{"formula": "AlN", "sg": "Fm-3m", "xc": "DFT-HSE06", "computed bandgap energy [eV]": 6.08, "measured": "AlN (phase not stated): band gap = 6.2 eV (298 K, second group's measurement, ±0.1 eV, optical absorption)"}
{"formula": "MgCu24Al7", "sg": "Imm2, No. 44", "xc": "DFT-r2SCAN", "total magnetic moment per atom [Bohr magnetons per atom]": 0.00}
{"formula": "monazite lanthanum chromate(V)", "xc": "DFT-HSE06", "computed bandgap energy [eV]": 2.31}
{"formula": "CdGeAsP", "sg": "I2_12_12_1, No. 24", "xc": "r²SCAN+rVV10", "D_calc [g cm⁻³]": 5.14, "decomposition energy ΔEd (compound minus competing phases) [meV per atom]": 5, "cohesive energy (E_coh) [eV atom⁻¹]": 3.14}
{"formula": "tungsten hexaazide", "sg": "P-3, No. 147", "xc": "a fit to the RPA's screening (on r²SCAN's bands)", "inverse screening radius [Å⁻¹]": 1.24}
{"formula": "MgAl2Te4", "sg": "I-4", "xc": "the study of doping limits (r²SCAN, against HSE06's band edges)", "CBM energy minus n-type Fermi-level pinning energy [eV]": 0.76, "E_pin(p-type) − E_VBM [eV]": 0.71}
{"formula": "Co6Al19", "sg": "C2/m", "case": "(001) surface, no spin", "xc": "DFT-r2SCAN", "surface energy γ [J m-2]": 1.49}
{"formula": "Zr3Zn3O", "sg": "Fd-3m", "xc": "DFT-PBEsol", "formation energy [eV atom⁻¹]": -1.04}
{"formula": "cubic barium tin oxide", "xc": "the study of doping limits (r²SCAN, against HSE06's band edges)", "CBM energy minus n-type Fermi-level pinning energy [eV]": -1.69, "E_pin(p-type) − E_VBM [eV]": 0.80}
{"formula": "Zr6P2O", "sg": "C2/m, No. 12", "xc": "DFT (LDA)", "formation energy [eV atom⁻¹]": -1.48}
{"formula": "Sc2Mg2Ti", "sg": "I4/mmm", "xc": "DFT-r2SCAN", "D_calc [g cm⁻³]": 2.77, "decomposition energy ΔEd (compound minus competing phases) [meV per atom]": 14, "cohesive energy (E_coh) [eV atom⁻¹]": 3.25, "D(EF) [per eV per atom]": 0.47}
{"formula": "Rb2CaCl4", "sg": "I4/mmm", "xc": "r²SCAN+rVV10", "D_calc [g cm⁻³]": 2.56, "decomposition energy ΔEd (compound minus competing phases) [meV per atom]": 25, "cohesive energy (E_coh) [eV atom⁻¹]": 3.82}
{"formula": "(0 1 3) GaAl3N4 surface", "sg": "Pm, No. 6", "xc": "DFT-r2SCAN", "surface energy γ [J m-2]": 2.37}
{"formula": "CaGeO3", "sg": "Cmcm", "case": "(130) surface", "xc": "r²SCAN+rVV10", "semi-local DFT electron affinity (EA) [eV]": 1.61, "semi-local DFT ionization potential (IP) [eV]": 5.09}
{"formula": "CdZnSeS", "sg": "R3m, No. 160", "case": "Sn incorporated on the Cd sublattice (Sn_Cd)", "xc": "the study of a defect in DD-RSH-CAM (with r²SCAN's lattice and size correction)", "EC − ED (DD-RSH-CAM) [eV]": 0.70, "min(ET − EV, EC − ET) for the deepest defect level in DD-RSH-CAM [eV]": 0.73}
{"formula": "InAlN2", "sg": "Pna2_1, No. 33", "xc": "HSEsol", "computed Eg^dir [eV]": 2.87, "D_calc [g cm⁻³]": 5.67, "decomposition energy ΔEd (compound minus competing phases) [meV per atom]": 11, "measured": "Al0.5In0.5N (alloy, wurtzite, P63mc): optical gap = 2.56 eV (film, sputtered on sapphire, degenerate n-type 10^20-10^21 cm-3, Burstein-Moss shifted)"}
{"formula": "chalcopyrite InGaSb2", "xc": "r²SCAN+rVV10", "D_calc [g cm⁻³]": 5.66, "decomposition energy ΔEd (compound minus competing phases) [meV per atom]": 5, "cohesive energy (E_coh) [eV atom⁻¹]": 3.02}
{"formula": "BaAlGe", "sg": "P-6m2, No. 187", "xc": "r²SCAN+rVV10", "degree of elongation of the equilibrium particle shape": 1.03, "degree of flatness of the equilibrium particle shape": 1, "Wulff-shape surface energy Σγ_hkl A_hkl/ΣA_hkl [J m-2]": 0.74, "5 nm particle formation energy [eV atom⁻¹]": -0.416, "particle sphericity from the Wulff construction": 0.91}
{"formula": "Ba12Sr4MnTi15O48", "sg": "Cm", "xc": "r²SCANh", "cell volume per atom [Å³/atom]": 12.7}
{"formula": "(1 1 2) D022 TaGa3 surface", "xc": "RPBE", "remark": "on (112), O next to Ta, H to Ga and Ta", "RPBE energy barrier for dissociative chemisorption of H2O(g) [eV]": 0.36, "RPBE energy barrier for H2O dissociation from the molecularly adsorbed state [eV]": 0.73, "transition-state energy ETS for dissociative adsorption of H2O with the RPBE functional [eV]": 0.36}
{"formula": "MgB", "sg": "R-3m, No. 166", "xc": "r²SCAN+rVV10", "G-modulus [GPa]": 66, "Young modulus [GPa]": 162}
{"formula": "Cd2OSe", "sg": "I-42d, No. 122", "case": "interstitial Be atom (Be_i)", "xc": "the study of a defect (r²SCAN, against HSE06's band edges)", "mid-gap defect formation energy in the most favourable chemical-potential limit [eV]": 0.76, "interstitial formation energy at mid-gap (elemental reference) [eV]": -2.68}
{"formula": "Sr2LaBiO6", "sg": "P2_1/c, No. 14", "xc": "r²SCAN+rVV10", "cell volume per atom [Å³/atom]": 15.7}
{"formula": "(1 1 3) BaPb7Zr4Ti4O24 surface", "sg": "Fmm2, No. 42", "xc": "DFT-r2SCAN", "surface energy γ [J m-2]": 1.10}
{"formula": "Ca7MgTi8Te8O48", "sg": "P312, No. 149", "xc": "r²SCANh", "cell volume per atom [Å³/atom]": 12.5}
{"formula": "Sc4AgZn3", "sg": "R-3m, No. 166", "xc": "DFT-r2SCAN", "total magnetic moment per atom [Bohr magnetons per atom]": 0.00}
{"formula": "3R-molybdenum(IV) sulfide", "sg": "R3m, No. 160", "xc": "HSE06+D3", "computed bandgap energy [eV]": 1.24}
{"formula": "(1 0 3) CaCoAsH surface", "sg": "P4/nmm, No. 129", "xc": "DFT-r2SCAN", "surface energy γ [J m-2]": 0.98}
{"formula": "La2Si3", "sg": "P-1", "xc": "DFT-r2SCAN", "formation energy [eV atom⁻¹]": -0.71}
{"formula": "CaNi5Si3", "sg": "Pnma, No. 62", "xc": "DFT-PBEsol", "total magnetic moment per atom [Bohr magnetons per atom]": 0.00}
{"formula": "Ca2Zr3O8", "sg": "C2/m, No. 12", "case": "interstitial Na atom (Na_i)", "xc": "DFT-r2SCAN", "remark": "may include the filling of a band", "Na binding energy (one added atom) [eV]": -1.33, "single-Na insertion potential [V]": -1.33}
{"formula": "Cu3Se2S", "sg": "Cmcm, No. 63", "xc": "DFT-r2SCAN", "formation energy [eV atom⁻¹]": -0.24}